At the TASK level, zinc on the hafnium site near the interface of a-HfO₂ on a-InGa₃Zn₂O₈ (0.9 Å from interface 2 in a-HfO₂, coordinated by 6 O) (remark: one site in one model; a metastable level in HSE06; the glass itself may hold the carrier; the same calculation in HSE06 missed its lab check) shows an E_t − E_v (-1/-2), a-InGa₃Zn₂O₈ of 0.53 eV.

According to r2SCAN, interstitial O near the a-Al₂O₃/a-InGa₃Zn₂O₈ interface (distance to interface 1 = 2.4 Å, in a-Al₂O₃, local coordination 3 Al + 1 O at q = 0, 4 Al at q = -2) (remark: one site in one model; a metastable level in HSE06; the same calculation in HSE06 missed its lab check) has an E_t − E_v (0/-1), a-InGa₃Zn₂O₈ of 1.48 eV and an E_t − E_v (-1/-2), a-InGa₃Zn₂O₈ of 1.30 eV.